First-principles data

With r2SCAN+rVV10 with HSE06 band edges, we obtain for interstitial Se in Ba2OSe [Pmn21] (in the growth that favours it most) (remark: further charges may be stable) an energy of defect formation with the Fermi level at the gap centre of 1.28 eV.
With r2SCAN with HSE06 band edges, we obtain for a native tellurium interstitial (Te(i)) in ordered ZnTe0.125Se0.875 [F-43m] a number of unpaired spins in charge state +2 of 0.00, a number of unpaired spins in charge state +1 of 1 and a number of unpaired spins in charge state 0 of 0.00.
Calculations on the antimony vacancy (V(Sb)) in ordered AlSb0.5As0.5 [I-42d] with r2SCAN+rVV10 with HSE06 band edges (remark: further charges may be stable) yield an E_ZPL (electron capture, initial charge 0) of 0.92 eV, a Franck–Condon relaxation energy on electron trapping by the 0 charge state of 0.47 eV, a mean phonon energy ħω for electron capture at q = 0 of 21 meV, a Huang–Rhys factor (lower bound) for electron capture in the 0 charge state of 22.8, a classical electron capture barrier for charge state 0 of 0.11 eV and an emission peak energy for radiative electron capture in charge state 0 of 0.45 eV.
Calculations on Cl on O's site in ScNbO4 [Pnc2] (site 4c at 0.19 0.21 0.29) with hybrid DFT (HSE06) (remark: further charges may be stable) yield a trap level Et − Ev (+/0) of 4.06 eV and a trap depth Ec − Et (+/0) of 0.86 eV.
Calculations on Al vacancy in Al2O3 [Pna21] (site 4a at 0.18 0.35 0.2, in the growth that favours it most) with r2SCAN with HSE06 band edges yield an energy of defect formation with the Fermi level at the gap centre of 0.40 eV.
With DFT (r2SCAN), we obtain for the (110) surface of Bi2O2S [Pnnm] (ending in Bi over O, from the bulk band edges) a VBM depth below vacuum of 4.74 eV.
With DFT (r2SCAN), we obtain for the (11-20) InPtSc surface [P-62m] (In termination above 2 Sc) a work function φ of 3.70 eV.
With DD-RSH-CAM, we obtain for In on Zn's site in 6H-ZnS [P63mc] (site 2b at 1/3 2/3 0.17) (remark: further charges may be stable) a trap level Et − Ev (+/−) of 3.72 eV and a trap depth Ec − Et (+/−) of 0.39 eV.